Calculated properties

Within r2SCAN+rVV10, K2ZrI2Br4 (C2/m, monoclinic) is found to have a field gradient Vzz (K) of -0.197 ×10²¹ V/m², a field gradient's asymmetry (K) of 0.93, a quadrupole coupling size (K) of 0.287 MHz, a highest NQR line (K) of 0.163 MHz, a field gradient Vzz (Zr) of 3.72 ×10²¹ V/m² and a field gradient's asymmetry (Zr) of 0.17.
Th2N2Te (I4/mmm, tetragonal) was studied in DFT-r2SCAN, where its field gradient Vzz (Th) equals 34.8 ×10²¹ V/m², its field gradient's asymmetry (Th) equals 0.00, its quadrupole coupling size (Th) equals 2619 MHz, its highest NQR line (Th) equals 786 MHz, its field gradient Vzz (N) equals 0.70 ×10²¹ V/m² and its field gradient's asymmetry (N) equals 0.00.
LaMg4In2 intermetallic (P4_2/mnm, tetragonal) was studied in DFT-r2SCAN, where its field gradient Vzz (Mg) equals 0.56 ×10²¹ V/m², its field gradient's asymmetry (Mg) equals 0.42, its quadrupole coupling size (Mg) equals 2.69 MHz, its highest NQR line (Mg) equals 0.781 MHz, its field gradient Vzz (In) equals 8.20 ×10²¹ V/m² and its field gradient's asymmetry (In) equals 0.08.
C9H10ClNO (P-1, triclinic) was studied in r2SCAN+rVV10, where its field gradient Vzz (O) equals -13.7 ×10²¹ V/m², its field gradient's asymmetry (O) equals 0.66, its quadrupole coupling size (O) equals 8.48 MHz, its highest NQR line (O) equals 2.38 MHz, its field gradient Vzz (N) equals 3.81 ×10²¹ V/m² and its field gradient's asymmetry (N) equals 0.43.
Within r2SCAN+rVV10, Ba8Pd3Pt intermetallic (R-3m, rhombohedral) is found to have a field gradient Vzz (Pd) of -1.54 ×10²¹ V/m², a field gradient's asymmetry (Pd) of 0.41, a quadrupole coupling size (Pd) of 24.7 MHz and a highest NQR line (Pd) of 7.17 MHz.
Within DFT-r2SCAN, La2IrAgIn (P21/m) is found to have a field gradient Vzz (Ag) of 9.21 ×10²¹ V/m², a field gradient's asymmetry (Ag) of 0.62, a field gradient Vzz (In) of -15.4 ×10²¹ V/m², a field gradient's asymmetry (In) of 0.07, a quadrupole coupling size (In) of 288 MHz and a highest NQR line (In) of 48.0 MHz.
Within DFT-r2SCAN, IrZn intermetallic (P-6m2, hexagonal) is found to have a field gradient Vzz (Zn) of -7.26 ×10²¹ V/m², a field gradient's asymmetry (Zn) of 0.00, a quadrupole coupling size (Zn) of 21.4 MHz and a highest NQR line (Zn) of 6.42 MHz.
Ba2La2CoTe2O12 (R-3, rhombohedral) was studied in r2SCAN+U, where its field gradient Vzz (Ba) equals 7.15 ×10²¹ V/m², its field gradient's asymmetry (Ba) equals 0.00, its quadrupole coupling size (Ba) equals 40.8 MHz, its highest NQR line (Ba) equals 20.4 MHz, its field gradient Vzz (La) equals -3.29 ×10²¹ V/m² and its field gradient's asymmetry (La) equals 0.00.
Within DFT-r2SCAN, Ba2PdAu7 (P-4m2) is found to have a field gradient Vzz (Ba) of 2.64 ×10²¹ V/m², a field gradient's asymmetry (Ba) of 0.33, a quadrupole coupling size (Ba) of 15.0 MHz, a highest NQR line (Ba) of 7.66 MHz, a field gradient Vzz (Pd) of 3.36 ×10²¹ V/m² and a field gradient's asymmetry (Pd) of 0.00.
ScHf2Pd4Ge4 (scandium hafnium palladium germanide) (Immm, orthorhombic) was studied in DFT-r2SCAN, where its field gradient Vzz (Sc) equals -1.73 ×10²¹ V/m², its field gradient's asymmetry (Sc) equals 0.40, its quadrupole coupling size (Sc) equals 9.20 MHz, its highest NQR line (Sc) equals 1.94 MHz, its field gradient Vzz (Hf) equals -9.40 ×10²¹ V/m² and its field gradient's asymmetry (Hf) equals 0.85.
CeBiNSe2 (P4/nmm, tetragonal) was studied in r2SCAN+rVV10, where its field gradient Vzz (Bi) equals -40.0 ×10²¹ V/m², its field gradient's asymmetry (Bi) equals 0.00, its quadrupole coupling size (Bi) equals 408 MHz, its highest NQR line (Bi) equals 68.1 MHz, its field gradient Vzz (N) equals 0.64 ×10²¹ V/m² and its field gradient's asymmetry (N) equals 0.00.
TiTaAlC (titanium tantalum aluminum carbide) (P-3m1, trigonal) was studied in DFT-r2SCAN, where its field gradient Vzz (Ti) equals 2.84 ×10²¹ V/m², its field gradient's asymmetry (Ti) equals 0.00, its quadrupole coupling size (Ti) equals 17.0 MHz, its highest NQR line (Ti) equals 3.63 MHz, its field gradient Vzz (Ta) equals 9.05 ×10²¹ V/m² and its field gradient's asymmetry (Ta) equals 0.00.
Within DFT-r2SCAN, AcBiSnO6 (P-31c) is found to have a field gradient Vzz (Sn) of 3.43 ×10²¹ V/m², a field gradient's asymmetry (Sn) of 0.00, a field gradient Vzz (O) of -7.97 ×10²¹ V/m², a field gradient's asymmetry (O) of 0.98, a quadrupole coupling size (O) of 4.93 MHz and a highest NQR line (O) of 1.31 MHz.
Within r2SCAN+rVV10, Cs2Rb3KCl6 (cesium rubidium potassium chloride) (C2/m, monoclinic) is found to have a field gradient Vzz (Cs) of 1.79 ×10²¹ V/m², a field gradient's asymmetry (Cs) of 0.82, a quadrupole coupling size (Cs) of 0.149 MHz, a highest NQR line (Cs) of 0.030 MHz, a field gradient Vzz (K) of 0.44 ×10²¹ V/m² and a field gradient's asymmetry (K) of 0.47.
usovite-type Ba2CaCuFe2F14 was studied in r2SCAN+U, where its field gradient Vzz (Ba) equals 5.26 ×10²¹ V/m², its field gradient's asymmetry (Ba) equals 0.49, its quadrupole coupling size (Ba) equals 30.0 MHz, its highest NQR line (Ba) equals 15.6 MHz, its field gradient Vzz (Ca) equals 2.41 ×10²¹ V/m² and its field gradient's asymmetry (Ca) equals 0.71.
Within DFT-r2SCAN, MgV2Ga4 intermetallic (I4/mmm, tetragonal) is found to have a field gradient Vzz (Mg) of 1.14 ×10²¹ V/m², a field gradient's asymmetry (Mg) of 0.00, a quadrupole coupling size (Mg) of 5.47 MHz, a highest NQR line (Mg) of 1.64 MHz, a field gradient Vzz (V) of -4.59 ×10²¹ V/m² and a field gradient's asymmetry (V) of 0.00.
Within DFT-r2SCAN, NaPd6Si4 (P-6m2) is found to have a field gradient Vzz (Na) of -0.37 ×10²¹ V/m², a field gradient's asymmetry (Na) of 0.00, a quadrupole coupling size (Na) of 0.921 MHz and a highest NQR line (Na) of 0.461 MHz.
CuInGeSe4 (I-4, tetragonal) was studied in r2SCAN+rVV10, where its field gradient Vzz (Se) equals -27.8 ×10²¹ V/m² and its field gradient's asymmetry (Se) equals 0.88.
AuGaSn (P-1) was studied in DFT-r2SCAN, where its field gradient Vzz (Ga) equals -8.21 ×10²¹ V/m², its field gradient's asymmetry (Ga) equals 0.76, its quadrupole coupling size (Ga) equals 33.9 MHz, its highest NQR line (Ga) equals 18.5 MHz, its field gradient Vzz (Sn) equals 5.39 ×10²¹ V/m² and its field gradient's asymmetry (Sn) equals 0.63.
FrLi2At3 (Cmcm, orthorhombic) was studied in r2SCAN+rVV10, where its field gradient Vzz (Fr) equals 5.58 ×10²¹ V/m², its field gradient's asymmetry (Fr) equals 0.67, its field gradient Vzz (Li) equals -0.045 ×10²¹ V/m², its field gradient's asymmetry (Li) equals 0.81, its quadrupole coupling size (Li) equals 0.044 MHz and its highest NQR line (Li) equals 0.024 MHz.
SrHfBi3 intermetallic (Pbcm, orthorhombic) was studied in r2SCAN+rVV10, where its field gradient Vzz (Sr) equals -1.63 ×10²¹ V/m², its field gradient's asymmetry (Sr) equals 0.08, its quadrupole coupling size (Sr) equals 12.0 MHz, its highest NQR line (Sr) equals 2.00 MHz, its field gradient Vzz (Hf) equals -15.4 ×10²¹ V/m² and its field gradient's asymmetry (Hf) equals 0.02.
RbPuSbO6 (Imma, orthorhombic) was studied in DFT-r2SCAN, where its field gradient Vzz (Rb) equals -0.60 ×10²¹ V/m², its field gradient's asymmetry (Rb) equals 0.94, its quadrupole coupling size (Rb) equals 1.92 MHz, its highest NQR line (Rb) equals 1.10 MHz, its field gradient Vzz (Sb) equals -5.19 ×10²¹ V/m² and its field gradient's asymmetry (Sb) equals 0.19.
Within DFT-r2SCAN, Pd2PtAl3 intermetallic (P4/mmm, tetragonal) is found to have a field gradient Vzz (Pd) of -0.02 ×10²¹ V/m².
CaPbTi2O6 (calcium lead titanium oxide) (Amm2, orthorhombic) was studied in DFT-r2SCAN, where its field gradient Vzz (Ti) equals 3.43 ×10²¹ V/m², its field gradient's asymmetry (Ti) equals 0.11, its quadrupole coupling size (Ti) equals 20.5 MHz and its highest NQR line (Ti) equals 4.38 MHz.
Within r2SCAN+rVV10, Rb2CeAg2S4 (rubidium cerium silver sulfide) (C2/m, monoclinic) is found to have a field gradient Vzz (Rb) of -2.71 ×10²¹ V/m², a field gradient's asymmetry (Rb) of 0.06, a quadrupole coupling size (Rb) of 8.75 MHz, a highest NQR line (Rb) of 4.38 MHz, a field gradient Vzz (Ag) of 1.49 ×10²¹ V/m² and a field gradient's asymmetry (Ag) of 0.84.
HfVN (hafnium vanadium nitride) (P4/nmm, tetragonal) was studied in DFT-r2SCAN, where its field gradient Vzz (Hf) equals -6.50 ×10²¹ V/m², its field gradient's asymmetry (Hf) equals 0.00, its quadrupole coupling size (Hf) equals 530 MHz, its highest NQR line (Hf) equals 114 MHz, its field gradient Vzz (V) equals 0.36 ×10²¹ V/m² and its field gradient's asymmetry (V) equals 0.00.
Sr2Pd2Sn3 intermetallic (C2/m, monoclinic) was studied in DFT-r2SCAN, where its field gradient Vzz (Sr) equals -4.79 ×10²¹ V/m², its field gradient's asymmetry (Sr) equals 0.69, its quadrupole coupling size (Sr) equals 35.3 MHz, its highest NQR line (Sr) equals 5.66 MHz, its field gradient Vzz (Pd) equals -3.06 ×10²¹ V/m² and its field gradient's asymmetry (Pd) equals 0.56.
Sc2TiNi3 intermetallic (Immm, orthorhombic) was studied in DFT-r2SCAN, where its field gradient Vzz (Sc) equals 1.32 ×10²¹ V/m², its field gradient's asymmetry (Sc) equals 0.61, its quadrupole coupling size (Sc) equals 7.05 MHz, its highest NQR line (Sc) equals 1.45 MHz, its field gradient Vzz (Ti) equals -2.35 ×10²¹ V/m² and its field gradient's asymmetry (Ti) equals 0.52.
Within r2SCAN+rVV10, C10H24Ga2I6P2 (P-1, triclinic) is found to have a field gradient Vzz (Ga) of -3.35 ×10²¹ V/m², a field gradient's asymmetry (Ga) of 0.38, a quadrupole coupling size (Ga) of 13.9 MHz, a highest NQR line (Ga) of 7.09 MHz, a field gradient Vzz (P) of -3.78 ×10²¹ V/m² and a field gradient's asymmetry (P) of 0.53.
Within r2SCAN+rVV10, Cs8OI3Br3 (R-3m, rhombohedral) is found to have a field gradient Vzz (O) of 0.048 ×10²¹ V/m², a field gradient's asymmetry (O) of 0.00, a quadrupole coupling size (O) of 0.030 MHz, a highest NQR line (O) of 0.009 MHz, a field gradient Vzz (I) of 3.35 ×10²¹ V/m² and a field gradient's asymmetry (I) of 0.36.
Ru3Sn7 intermetallic (Im-3m, cubic) was studied in DFT-r2SCAN, where its field gradient Vzz (Ru) equals -6.20 ×10²¹ V/m², its field gradient's asymmetry (Ru) equals 0.00, its quadrupole coupling size (Ru) equals 69.0 MHz and its highest NQR line (Ru) equals 20.7 MHz.
Within DFT-r2SCAN, Cu2CdO4 (I41/a) is found to have a field gradient Vzz (O) of -11.0 ×10²¹ V/m², a field gradient's asymmetry (O) of 0.57, a quadrupole coupling size (O) of 6.81 MHz and a highest NQR line (O) of 1.94 MHz.